Computed values

We ran DFT-PBE on WIrO4 [P-6m2] and found that its average DOS within approximately ±0.2 eV of the Fermi level is 0.959 states/eV per atom.
We ran DFT-PBEsol on GeSb2Te4 [R-3m] (-2.25% uniaxial deformation along [1-100], cell otherwise fixed) and found that its average DOS within approximately ±0.2 eV of the Fermi level is 0.349 states/eV per atom, its strain energy Es is 4.019 meV atom⁻¹ and its longitudinal stress in uniaxial tension (+) or compression (−) is -1.906 GPa.